Computed values

ordered Sn₂.₅Ge₀.₅C₂ (space group R3m) by DFT (LDA) → electronic density of states near the Fermi level (within about 0.2 eV) 0.348 states/eV per atom
CuRhAl2 (space group P4/mmm), at 12 GPa by DFT (PBEsol) → electronic density of states near the Fermi level (within about 0.2 eV) 0.268 states/eV per atom, ⟨v_F⟩ 7.690 10⁵ m/s
AlGa₆Sb₇ (space group Imm2), at 1.5 GPa by DFT (r2SCAN) → average volume per atom 28 Å^3/atom
AlBiO4 (space group P3121) by HSE06@PBE → calculated lowest direct band-gap energy E_dir 2.834 eV